Simulation summary

Within HSE06, the Mg_Hf-Nb_Hf complex in m-hafnium oxide (charge-state-specific ground-state geometry) (remark: the supercell may bias an open shell's anisotropy; its two charges lie on unlike sites or axes; not checked against measurements) is found to have a transition level above the valence band top at a hydrostatic volume change of -1.5% (-1/-2) of 4.357 eV, a transition level above the valence band top at a hydrostatic volume change of +1.5% (-1/-2) of 4.208 eV, a transition level above the valence band top at -2% biaxial strain in the (001) plane (-1/-2) of 4.445 eV, a transition level above the valence band top at +2% biaxial strain in the (001) plane (-1/-2) of 4.158 eV, a transition level above the valence band top at -1% strain under uniaxial stress along [100] (-1/-2) of 4.327 eV and a transition level above the valence band top at +1% strain under uniaxial stress along [100] (-1/-2) of 4.218 eV.